Calculated properties

| Formula | Space group | Case | Functional | Remark | Highest-frequency Γ mode without LO–TO splitting [cm⁻¹] |
|---|---|---|---|---|---|
| SrAgIn | Imm2 | (001) biaxial strain, ε = -2.25% | DFT (r2SCAN) | without LO-TO splitting | 142 |
| InGa₄PBi₄ | R3m | in the InGa₄PSb₄ lattice | DFT (PBEsol) | without LO-TO splitting | 315 |
| In₅GaAs₂Sb₄ | C2 | (001) biaxial strain, ε = +4.5% | SOGGA | without LO-TO splitting | 205 |
| antiperovskite Ti₃InN | - | uniaxial strain ∥ [001]: +3% | DFT (LDA) | without LO-TO splitting | 647 |